r2SCAN predicts that orthorhombic Zr2Fe8SiGe3 [Amm2, #38] (FM) has a net magnetic moment of 1.37 μB/atom.
HSE06 predicts that tetragonal CoNi4 [I4/m, #87] has a calculated band gap of 0.00 eV.
SCAN gives ScTaN2O [Fmmm] (remark: doubtful) a mean electron effective mass of 0.93 m_e.
PBEsol gives tetragonal Fe5Pt2PdNi2 [P4/mmm, #123] a net magnetic moment of 1.61 μB/atom.
PBEsol predicts that orthorhombic Pd5Ni7 [Cmmm, #65] (cell parameters taken from Co5Ni7) has a bulk modulus of 461 GPa.
LDA predicts that hexagonal HoSeH [P-6m2, #187] (remark: not the ground state) has a net magnetic moment of 1.32 μB/atom.
PBEsol gives BaSrGa2H10 [Imm2] a volume of 12.3 Å³/atom.
r²SCAN+D3(BJ) gives C6H8N2O2 [P21/c] a mean electron effective mass of 2.63 m_e.